Calculated properties

At the harmonic transition-state theory on rev-vdW-DF2 level, the reaction AlFI* → AlF* + I* on Al-terminated Ni2Al3(10-11) (remark: this method missed its lab check on barriers) shows a log10(k1/s⁻¹), forward step, T = 200 °C of 9.2, a log10(k1/s⁻¹), forward step, T = 300 °C of 9.6, a log10(k1/s⁻¹), forward step, T = 400 °C of 10.0 and a log10 of the reverse rate coefficient in s⁻¹ per surface site at 300 °C, for unit coverages of the reacting species of 5.0.
At the r2SCAN+rVV10 level, a free-standing (001) film of 6 cation layers cut from monoclinic (P21/c) Hf0.5Zr0.5O2 (Hf and Zr in alternate planes, 2×1 cell, bare, doped with 2 Lu for Hf and 1 O vacancy per 53 Å² cell, dopants in the outermost cation layer at the face with the lower vacuum level before doping) (remark: not checked against measurements) shows an ECN_av(Lu) of 4.5, a mean lutetium bond length ⟨d⟩ of 2.141 angstrom, a mean Bader charge qB of lutetium of 2.08 e, a Lu–Lu nearest-neighbour separation of 4.09 angstrom, a nearest oxygen vacancy–lutetium distance of 2.32 angstrom and an average bond vector change in regions remote from the dopants of 0.03 angstrom.
According to rev-vdW-DF2, a bilayer of GaSe-type Ga2SSe (Se-Ga-Ga-S from the bottom) on GaSe sliding from AbbA BaaB to AbbA CbbC stacking (sites lettered from the bottom, anions in capitals, strained to a common lattice) (remark: not checked against measurements; sensitive to the choice of valence shells) has an interlayer binding energy (in AbbA CbbC stacking) of 15.71 meV/Å², a sliding barrier out of AbbA CbbC stacking of 13.38 meV per unit cell, a sliding barrier per area (out of AbbA CbbC stacking) of 1.107 meV/Å², a ΔEs per unit cell, starting from AbbA BaaB stacking of 13.05 meV per unit cell and a peak interlayer shear stress (out of AbbA CbbC stacking) of 267 MPa.
At the PBEsol ΔSCF on r2SCAN+rVV10 geometries level, a C atom (in C4H10AlO; bonded to 3 H and Al) of the adsorbed product of the step O-H* + AlMe2(OiPr) → O-AlMe(OiPr)* + CH4 on a-Ta₂O₅ (4.7 OH/nm²) (coverage 0.79 per nm²) (remark: not checked against measurements; one small patch, and a learned potential made the glass; the surface is metastable, as it has a lower form; the product may have lower forms) shows a C 1s core-electron binding energy shift (ΔCEBE) relative to C attached to 3 H and Al in an isolated (CH3)2AlOCH(CH3)2 molecule of -1.68 eV.